crystal  symmetry  method  plasma frequency [eV]  root-mean-square Fermi velocity [×10⁵ m/s]  λ × ρ0 [×10⁻¹⁶ Ω m²]
ytterbium boride YbB12  Fm-3m, cubic  r²SCAN  1.46  1.51  50.0